First-principles data

amorphous 1:1:2 indium-gallium-zinc oxide, In atom (neighbours O at 2.06, 2.12, 2.14 and 2.37 Å; nearest metal Zn at 2.80 Å; 1.93 Å from the defect) with the most spin in its sphere at an O vacancy holding one H (charge 0; as H on metal; the missing O was bonded to 2 Ga and 1 Zn; nearest metals In at 1.9 Å, Zn at 2.2 Å, Ga at 2.7 Å, In at 3.0 Å and Ga at 3.1 Å) | HSE06 on r2SCAN geometries (remark: a learned potential made the glass; it may ionize in a larger cell; this form is never the stable one in HSE06) | Ns↑ − Ns↓ in the atom's PAW sphere: 0.153 electrons | on-site p spin magnetisation within the PAW radius: 0.076 electrons | local d spin magnetization in the PAW sphere: 0.010 electrons
a-InGaZnO₄ at a low density of 5.24 g/cm³, In atom (neighbours O at 2.06, 2.10, 2.13, 2.16 and 2.33 Å; nearest metal Zn at 2.98 Å; 4.39 Å from the defect) at an O vacancy holding one H (charge 0; as H on metal; the missing O was bonded to 1 In, 1 Ga and 1 Zn; nearest metals Ga at 1.7 Å, Zn at 1.9 Å, Zn at 2.9 Å, In at 3.1 Å and In at 3.6 Å) | HSE06 on r2SCAN geometries (remark: a learned potential made the glass; it may ionize in a larger cell) | Ns↑ − Ns↓ in the atom's PAW sphere: 0.013 electrons | on-site p spin magnetisation within the PAW radius: 0.003 electrons | local d spin magnetization in the PAW sphere: 0.001 electrons
amorphous 4:1:1 indium-gallium-zinc oxide, In atom (neighbours O at 2.09, 2.10, 2.12, 2.17 and 2.33 Å; nearest metal Ga at 3.14 Å; 2.46 Å from the defect) at an O vacancy (charge +1; the missing O was bonded to 3 In and 2 Zn; nearest metals In at 2.4 Å, Zn at 2.4 Å, In at 2.5 Å, Zn at 2.5 Å and In at 2.6 Å) | LAK on r2SCAN geometries (remark: a learned potential made the glass; it may ionize in a larger cell; this form is never the stable one in HSE06) | Ns↑ − Ns↓ in the atom's PAW sphere: 0.005 electrons | on-site p spin magnetisation within the PAW radius: 0.000 electrons | local d spin magnetization in the PAW sphere: 0.002 electrons
amorphous Ga-Zn oxide (Ga:Zn = 2:1), Ga atom (neighbours O at 1.81, 1.83, 1.86 and 1.96 Å; nearest metal Zn at 2.74 Å; 4.65 Å from the defect) at an O vacancy (charge +1; the missing O was bonded to 3 Ga; nearest metals Ga at 1.8 Å, Ga at 1.9 Å, Ga at 2.7 Å, Ga at 3.4 Å and Zn at 3.4 Å) | HSE06 on r2SCAN geometries (remark: a learned potential made the glass; this form is never the stable one in HSE06) | Ns↑ − Ns↓ in the atom's PAW sphere: 0.005 electrons | on-site p spin magnetisation within the PAW radius: 0.005 electrons | local d spin magnetization in the PAW sphere: 0.000 electrons